With vdW-DF3-opt1, we obtain for Si3Te4 (space group R-3m) (remark: doubtful) a density of states N(E) averaged over approximately EF ± 0.2 eV of 0.419 states/eV per atom. With vdW-DF3-opt2, we obtain for niobium molybdenum nitride (NbMoN) (space group #129) ((001) in-plane biaxial strain of +2%) a density of states N(E) averaged over approximately EF ± 0.2 eV of 0.350 states/eV per atom, an elastic strain energy of 18.91 meV/atom and a mean in-plane normal stress in the tension-positive convention of 11.74 GPa. With optB88-vdW, we obtain for potassium manganese selenide (KMnSe2) (space group #119) a density of states N(E) averaged over approximately EF ± 0.2 eV of 0.427 states/eV per atom, a mean carrier speed at the Fermi energy of 3.358 10⁵ m/s, a spin polarization near EF of 99.99 % and a maximum spin magnetic moment on a single atom of 3.684 Bohr magnetons. Calculations on PdAgSn4 (space group P4/mmm) with DFT (PBEsol) yield a density of states N(E) averaged over approximately EF ± 0.2 eV of 0.421 states/eV per atom, a direction-averaged ωp of 6.591 eV, a Drude ħω_p (ab-plane component) of 6.310 eV, a c-axis unscreened plasma energy of 7.122 eV, a (ρλ)_avg over directions of 11.30 10⁻¹⁶ Ω m² and a resistivity–mean free path product in the basal plane of 12.00 10⁻¹⁶ Ω m². Calculations on LaPt2GaGe (space group I4mm) with DFT (PBEsol) yield a density of states N(E) averaged over approximately EF ± 0.2 eV of 0.759 states/eV per atom, a C11 of 164.5 GPa, a C12 of 75.34 GPa, a C13 of 110.8 GPa, a C33 of 177.4 GPa and a C44 of 30.65 GPa. With rMS-RPBEl, we obtain for BaRuFeS6 (space group P-6m2) a density of states N(E) averaged over approximately EF ± 0.2 eV of 0.263 states/eV per atom. With DFT (PBEsol), we obtain for MgAuPtAl (space group F-43m) (on the lattice of MgRhPtAl) a density of states N(E) averaged over approximately EF ± 0.2 eV of 0.265 states/eV per atom, a mean carrier speed at the Fermi energy of 11.92 10⁵ m/s, a direction-averaged ωp of 8.487 eV and a (ρλ)_avg over directions of 8.292 10⁻¹⁶ Ω m². With MS1, we obtain for hafnium tantalum nitride (HfTa2N) (space group #129) a density of states N(E) averaged over approximately EF ± 0.2 eV of 0.620 states/eV per atom. Calculations on Ni2SnSb (space group P-6m2) (+2.4% biaxial strain in the (0001) plane, other dimensions held) with LAK yield a density of states N(E) averaged over approximately EF ± 0.2 eV of 0.536 states/eV per atom, a mean carrier speed at the Fermi energy of 6.229 10⁵ m/s, an elastic strain energy of 16.59 meV/atom and a mean in-plane normal stress in the tension-positive convention of 5.447 GPa. With r2SCAN+D3(BJ), we obtain for hafnium selenide (Hf3Se2) (space group #139) (+1.5% uniaxial deformation along [110], cell otherwise fixed) a density of states N(E) averaged over approximately EF ± 0.2 eV of 0.297 states/eV per atom, an elastic strain energy of 4.137 meV/atom and a uniaxial stress (tension positive) of 3.984 GPa. With r2SCAN+SOC, we obtain for HfZnNiAl intermetallic (space group #186) a density of states N(E) averaged over approximately EF ± 0.2 eV of 0.330 states/eV per atom. Calculations on La2PtPd intermetallic (space group #225) with HSE06 hybrid DFT yield a density of states N(E) averaged over approximately EF ± 0.2 eV of 0.557 states/eV per atom and a mean carrier speed at the Fermi energy of 6.714 10⁵ m/s. Calculations on ScAu2Zn intermetallic (space group #225) with DFT (PBEsol) yield a density of states N(E) averaged over approximately EF ± 0.2 eV of 0.476 states/eV per atom, a mean carrier speed at the Fermi energy of 7.408 10⁵ m/s, a direction-averaged ωp of 6.550 eV and a (ρλ)_avg over directions of 9.261 10⁻¹⁶ Ω m². Calculations on MoPd4 intermetallic (space group #87) ((001) in-plane biaxial strain of +1%) with DFT (PBEsol) yield a density of states N(E) averaged over approximately EF ± 0.2 eV of 0.807 states/eV per atom, an elastic strain energy of 2.323 meV/atom and a mean in-plane normal stress in the tension-positive convention of 2.500 GPa. With rev-vdW-DF2, we obtain for titanium gallium nitride (TiGaN2) (space group #160) a density of states N(E) averaged over approximately EF ± 0.2 eV of 0.360 states/eV per atom. With HSE03+SOC, we obtain for Ta2W2Ti (space group C2/m) a density of states N(E) averaged over approximately EF ± 0.2 eV of 0.798 states/eV per atom. With vdW-DF2, we obtain for cadmium aluminum fluoride (CdAlF6) (space group #166) (constrained to the CdTlF6 lattice) a density of states N(E) averaged over approximately EF ± 0.2 eV of 1.764 states/eV per atom. With r2SCAN meta-GGA, we obtain for ScHfRuCo (space group F-43m) a density of states N(E) averaged over approximately EF ± 0.2 eV of 0.356 states/eV per atom, a mean carrier speed at the Fermi energy of 3.812 10⁵ m/s, a direction-averaged ωp of 3.282 eV and a (ρλ)_avg over directions of 23.79 10⁻¹⁶ Ω m². Calculations on NbAu2Ag intermetallic (space group #123) with WC yield a density of states N(E) averaged over approximately EF ± 0.2 eV of 0.623 states/eV per atom and a mean carrier speed at the Fermi energy of 5.411 10⁵ m/s. Calculations on dihafnium silicide (space group #194) with HSE06 hybrid DFT yield a density of states N(E) averaged over approximately EF ± 0.2 eV of 0.249 states/eV per atom. With PBEsol+D3(BJ), we obtain for ordered Ba0.5Sr0.5Cu (space group #123) a density of states N(E) averaged over approximately EF ± 0.2 eV of 0.827 states/eV per atom and a mean carrier speed at the Fermi energy of 4.330 10⁵ m/s. Calculations on Sn2GePb5 (space group Pm) (+4.5% biaxial strain in the (001) plane, other dimensions held) with DFT (PBEsol) yield a density of states N(E) averaged over approximately EF ± 0.2 eV of 0.285 states/eV per atom, an elastic strain energy of 33.40 meV/atom and a mean in-plane normal stress in the tension-positive convention of 2.860 GPa. Calculations on LuNi4Au intermetallic (space group #216) with r2SCAN+rVV10 yield a density of states N(E) averaged over approximately EF ± 0.2 eV of 0.945 states/eV per atom. Calculations on TaNb2Mo5 (space group I4/mmm) (on the lattice of TaW2Mo5) with v2-sregTM yield a density of states N(E) averaged over approximately EF ± 0.2 eV of 0.500 states/eV per atom.